First-principles data

When Ca2Co2Ir3B4 (Fmmm, #69) is calculated with r²SCAN (remark: metallic, and in good metals electrons carry most of the heat), the bulk modulus divided by modulus of rigidity is 1.72, the compressional wave velocity is 5.87 km/s, the sound velocity vT (shear mode) is 3.36 km/s, the average sound velocity is 3.73 km/s, the characteristic Debye temperature Θ is 475 K and the glass limit of κ_lat is 1.3 W/m-K.
We ran r²SCAN on Ca2GaSn2 (C2/m, #12) and found that its DOS at the Fermi level is 0.36 per eV per atom.
When SrAu10In (Pmmm, #47) is calculated with r²SCAN, the DOS at the Fermi level is 0.34 per eV per atom.
We ran r²SCAN on V3WCr4 (P4/mmm, #123) and found that its shear modulus μ is 79.6 GPa, its elastic modulus is 207 GPa, its Poisson's ratio is 0.30, its calculated density is 8.77 g/cm^3, its B is 170 GPa and its Ranganathan–Ostoja-Starzewski anisotropy index is 0.97.
We ran r²SCAN on Fe3Co3Ni2 (Immm, #71) and found that its Fe 3d PDOS per atom integrated over occupied states is 6.6, its occupied Fe 3d band center relative to the Fermi level is -3.39 eV, its Co 3d PDOS per atom integrated over occupied states is 7.8, its occupied Co 3d band center relative to the Fermi level is -2.79 eV, its Ni 3d PDOS per atom integrated over occupied states is 8.8 and its occupied Ni 3d band center relative to the Fermi level is -2.27 eV.
We ran r²SCAN on EuSO4 (Pnma, #62) and found that its on-site magnetic moment m_Eu is 6.80 Bohr magnetons.
We ran r²SCAN on ordered Sn0.5Ge0.5S (Pmm2, #25) and found that its 400–700 nm absorption cross section per volume of a sphere in water in the small-particle limit is 8.1 μm²/μm³ and its 700–1350 nm absorption cross section per volume of a sphere in water in the small-particle limit is 2.1 μm²/μm³.
We ran r²SCAN on V6MnGa (Pm-3, #200) and found that its K0 is 167 GPa.